Calculated properties

Calculations on a two-dimensional crystal of S4 Sn1 V1 (space group P2/m) (1 monolayer) with LDA (remark: doubtful: it includes the strain energy of another functional's geometry) yield a formation energy of -0.6 eV/atom. Calculations on S2 Se1 Zn3 (space group R3) with PBEsol yield a formation energy of -0.8 eV/atom. Calculations on CsCl-type caesium auride (space group Pm-3m) with PBE yield a formation energy of -0.3 eV/atom. With LDA, we obtain for YAlO3 (space group R-3c) (remark: doubtful: it includes the strain energy of another functional's geometry) a formation energy of -3.7 eV/atom. Experimentally, YAlO3 (perovskite, Pnma) has a formation enthalpy of -1813.4 kJ/mol (298 K). With revPBE, we obtain for Al3 As2 P1 (space group Cmc2_1) a formation energy of -0.5 eV/atom. With r2SCAN, we obtain for Be2 Cd1 Se2 Te2 Zn1 (space group Cm) a formation energy of -0.6 eV/atom. With PBE, we obtain for rutile tin(IV) oxide a formation energy of -1.6 eV/atom. Experiment gives SnO2 (P42/mnm) a formation enthalpy of -580.8 kJ/mol (cassiterite, 298 K). Calculations on SnGeSe2 (space group Pmc21) with LDA yield a formation energy of -0.3 eV/atom.